Within PBE, C-site P ($\mathrm{P_{C}}$) (next to 3 Nb and 3 Ti) in rhombohedral NbTi$_3$C$_4$ (space group R$\bar{3}$m) (25% P doping) is found to have a lattice constant a of 3.172 Å, a lattice constant c of 32.31 Å, a mean distance from the doped site to its 6 nearest neighbours of 2.572 Å and a change in volume per atom of 12.10 %.
The (11$\bar{2}$0) surface of wurtzite aluminum monophosphide (space group P6$_3$mc) (11.7-Å-thick slab) was studied in LDA, where its calculated band gap equals 1.77 eV. As measured, bulk AlP (F-43m) has a band gap of 2.49 eV.
Within PBE, orthorhombic Sn$_2$Si$_6$GeC$_7$ (space group Imm2) is found to have a density of states within about 0.4 eV of the Fermi level of 0.102 states/eV per atom and an energy of mixing from SnSi3Ge4 and SnSi3C4 in the Amm2 structure of 301.2 meV/atom.
Within SCAN, Cd substituting for Cu in PtCuAl4 (space group P4/mmm) (1 in 4) is found to have a density of states within about 0.4 eV of the Fermi level of 0.323 states/eV per atom.
The (100) surface of TiNiGe2 (space group Pmn21) (3.9 Å film) was studied in PBEsol, where its surface energy equals 1.27 J/m².
O substituting for C (next to 2 Hf, 2 Nb and 2 Ta) in HfTaNb2C4 (space group Cmmm) (6.25% O) was studied in r2SCAN, where its lattice constant a equals 6.390 Å, its lattice constant b equals 9.048 Å, its lattice constant c equals 3.190 Å, its mean distance from the doped site to its 6 nearest neighbours equals 2.372 Å and its change in volume per atom equals 0.414 %.
Se-site Br ($\mathrm{Br_{Se}}$) in a sheet of hafnium(IV) selenide (4.17% Br doping) was studied in PBEsol, where its work function equals 5.02 eV.
Within HSE06@PBE, GeSi4 (space group C2/m) is found to have a calculated band gap of 1.14 eV. Experimentally, Si0.8Ge0.2 (alloy, amorphous) has an optical gap of 1.62 eV (film, hydrogenated (a-Si1-xGex:H), glow discharge).
trigonal TaMoN$_2$ (space group P$\bar{3}$m1) was studied in PBEsol, where its density of states within about 0.4 eV of the Fermi level equals 0.359 states/eV per atom.
Within PBE, monoclinic Hf$_2$Zr$_6$C$_3$N$_5$ (space group C2) is found to have a mean distance from N to its 6 nearest neighbours of 2.321 Å and a mean distance from C to its 6 nearest neighbours of 2.300 Å.
An atomically thin sheet of rhombohedral InGaSeTe (space group R3m) (layer count 2) was studied in PBE+D3(BJ) (remark: doubtful), where its electron affinity equals 4.89 eV.
Within PBE, Ru-site Co ($\mathrm{Co_{Ru}}$) (8-fold site) in trigonal Hf$_3$Ru$_2$ (space group P$\bar{3}$) (1 of 12 replaced) is found to have a substitution energy of -0.32 eV.